DFT results

CaAg6Ge2 [P4/mmm], biaxially strained by -1% in the (001) plane
functional: rev-vdW-DF2
N(E) within ~0.2 eV of E_F: 0.304 states/eV per atom

Ge4SiC3 [R3m]
functional: hybrid DFT (HSE06)
N(E) within ~0.2 eV of E_F: 0.167 states/eV per atom

Pd2Cu3In2 [C2/m]
functional: DFT (LDA)
N(E) within ~0.2 eV of E_F: 0.296 states/eV per atom

Ni2Pd2Cu [Cmcm]
functional: DFT (r2SCAN)
N(E) within ~0.2 eV of E_F: 1.006 states/eV per atom
electron spin polarization in an energy window around E_F: -72.74 %
largest atomic spin magnetic moment: 0.957 μB

V3Cr3Ge2 [Pmm2]
functional: LAK
N(E) within ~0.2 eV of E_F: 0.449 states/eV per atom

PdCo2PtIn2 [P3m1]
functional: hybrid DFT (HSE06)
remark: doubtful: the cells may differ in a second way, such as a distortion that only some of them made, so their differences needn't come from the stated change
N(E) within ~0.2 eV of E_F: 0.307 states/eV per atom
electron spin polarization in an energy window around E_F: -5.86 %
largest atomic spin magnetic moment: 2.000 μB

Co5Cu3 [R-3m]
functional: DFT-PBEsol
N(E) within ~0.2 eV of E_F: 1.048 states/eV per atom
electron spin polarization in an energy window around E_F: -71.46 %
largest atomic spin magnetic moment: 1.709 μB

MoPbO2 [P3m1]
functional: rev-vdW-DF2
N(E) within ~0.2 eV of E_F: 0.469 states/eV per atom
average v_F: 4.962 10⁵ m/s

Cr3Co [Pm-3n], -1.6% uniaxial deformation along [001]
functional: hybrid DFT (HSE06)
N(E) within ~0.2 eV of E_F: 0.406 states/eV per atom
electron spin polarization in an energy window around E_F: 43.10 %
largest atomic spin magnetic moment: 1.905 μB

W2Ru5Al [Amm2]
functional: r2SCAN+rVV10
N(E) within ~0.2 eV of E_F: 0.744 states/eV per atom

cubic LaCuO3
functional: TASK
N(E) within ~0.2 eV of E_F: 0.211 states/eV per atom

Fe3GaAl2 [P4/mmm]
functional: hybrid DFT (HSE06)
remark: doubtful
N(E) within ~0.2 eV of E_F: 0.166 states/eV per atom
electron spin polarization in an energy window around E_F: 19.65 %

MnAl2Ge [Cmcm], +3% (010) biaxial strain, out-of-plane dimension fixed
functional: SCAN+rVV10
N(E) within ~0.2 eV of E_F: 0.281 states/eV per atom
electron spin polarization in an energy window around E_F: 1.43 %
largest atomic spin magnetic moment: 1.092 μB

D019 Ni3Sn, -2% uniaxial deformation along [0001]
functional: DFT-PBEsol
remark: doubtful: the average over energy may be far from the value at the Fermi level itself, and can even change the other way
N(E) within ~0.2 eV of E_F: 0.594 states/eV per atom

Ti2Cr [I4/mmm], biaxially strained by -1.5% in the (001) plane
functional: LDA (VWN)
N(E) within ~0.2 eV of E_F: 1.759 states/eV per atom
average v_F: 2.381 10⁵ m/s

W2CrMo [P4/mmm]
functional: hybrid DFT (HSE06)
N(E) within ~0.2 eV of E_F: 0.295 states/eV per atom
average v_F: 6.258 10⁵ m/s